Simulation summary

With hybrid DFT (HSE06), we obtain for a neutral Co vacancy (V(Co)) in Nb2RhCo (No. 123) (pure-element reservoirs, 32-atom supercell) (remark: doubtful: it includes the strain energy of another functional's geometry) a formation energy of 1.39 eV.
With SCAN+rVV10, we obtain for BaCrS2 (No. 129) a largest spin moment on one atom of 3.527 μB.